Computed values

* ordered In0.5Al0.5Sb (R3m), In-site Mg (Mg_In), 1/7 substitution: DFT (PBE) (remark: doubtful) ΔE_sub 0.01 eV
* (100)-oriented BaPtSi3 surface (I4mm), slab thickness = 4.4 Å: DFT (PBE) DOS near E_F (about ±0.2 eV) 0.547 states/eV per atom
* ferroelectric LiTaO3 (R3c), neutral Li interstitial, 40-atom cell, from the pure elements: SCAN (remark: doubtful: it includes the strain energy of another functional's geometry) energy of formation -0.09 eV
* (11-20)-oriented MoSiC2 surface (R3m), slab thickness = 6.2 Å: DFT (PBE) mean nearest-neighbour distance 1.882 Å, slab thickness between the outermost nuclei 4.847 Å, minimum interatomic distance 1.811 Å
* ordered Mg0.5Zn0.5O (P-4m2): r2SCAN meta-GGA volume 11.8 Å³/atom
* (11-20)-oriented MoP surface (P-6m2), slab thickness = 4.8 Å: DFT (PBE) (remark: doubtful) DOS near E_F (about ±0.2 eV) 0.399 states/eV per atom
* SrCu2Sb2 (P4/nmm), neutral Cu vacancy (5-fold site), 30-atom cell: DFT (PBEsol) average displacement of first-nearest-neighbor atoms away from the defect site -0.085 Å, largest displacement of a host atom 0.235 Å
* (110)-oriented L10 CoPt surface (P4/mmm), slab thickness = 9.4 Å: DFT (PBEsol) mean nearest-neighbour distance 2.570 Å, slab thickness between the outermost nuclei 7.488 Å, minimum interatomic distance 2.551 Å
* ordered Ta0.5Nb0.5WSe4 (Pmm2): GFN1-xTB (tight binding) DOS near E_F (about ±0.4 eV) 0.470 states/eV per atom
* WMo3Te8 (P-6m2), neutral Te vacancy (site 2 of 4), 36-atom cell: r2SCAN meta-GGA calculated largest E_g near the Fermi energy 0.635 eV, calculated occupied-unoccupied gap 0.635 eV
* L12 Ni3Pd (Pm-3m), (111) surface, 6.3 Å film: WC DOS near E_F (about ±0.2 eV) 1.986 states/eV per atom, spin polarisation near the Fermi level -78.24 %, largest on-site spin moment 0.801 μ_B
* NaAuTe (P63/mmc), (11-20) surface, 9.4 Å film: HSEsol calculated VBM–CBM gap 2.77 eV